CuPd3Y3 in Imm2 | r²SCAN | resistivity times mean free path along worst axis 24.2 ×10⁻¹⁶ Ω m²
Ag2Pd9Pt in P4/mmm | r²SCAN | resistivity times mean free path along worst axis 8.95 ×10⁻¹⁶ Ω m² | spin polarisation of current 22 %
AuCoSe4 in P2/m | r²SCAN | resistivity times mean free path along worst axis 795 ×10⁻¹⁶ Ω m²
Hg4KNa2 in I4/mmm | r²SCAN | resistivity times mean free path along worst axis 31.6 ×10⁻¹⁶ Ω m²
Ga2PdYZn in I-4m2 | r²SCAN | resistivity times mean free path along worst axis 12.1 ×10⁻¹⁶ Ω m²
CdNi4P3 in Imm2 | r²SCAN | resistivity times mean free path along worst axis 21.3 ×10⁻¹⁶ Ω m²
Mo3Ta13 in Amm2 | r²SCAN | resistivity times mean free path along worst axis 6.30 ×10⁻¹⁶ Ω m²
FeMn4V3 in P4/mmm | r²SCAN | resistivity times mean free path along worst axis 27.0 ×10⁻¹⁶ Ω m² | spin polarisation of current 3 %
Au4Ba2BiZn3 in P-4m2 | r²SCAN | resistivity times mean free path along worst axis 42.1 ×10⁻¹⁶ Ω m²
Ba2CuSb3 in Fmmm | r2SCAN+rVV10 | resistivity times mean free path along worst axis 135 ×10⁻¹⁶ Ω m²
AgTiZn6 in Amm2 | r²SCAN | resistivity times mean free path along worst axis 27.9 ×10⁻¹⁶ Ω m²
LaAlGe in I41md | r²SCAN | resistivity times mean free path along worst axis 153 ×10⁻¹⁶ Ω m²
MnPtSb2Ti2 in R3m | r²SCAN | resistivity times mean free path along worst axis 59.4 ×10⁻¹⁶ Ω m² | spin polarisation of current -100 %
Bi2IrMg6 in Immm | r2SCAN+rVV10 | resistivity times mean free path along worst axis 39.3 ×10⁻¹⁶ Ω m²
La3Ni2 in C2/m | r²SCAN | resistivity times mean free path along worst axis 31.6 ×10⁻¹⁶ Ω m² | spin polarisation of current -4 %
Cu2La3Sn4 in C2/m | r²SCAN | resistivity times mean free path along worst axis 52.0 ×10⁻¹⁶ Ω m²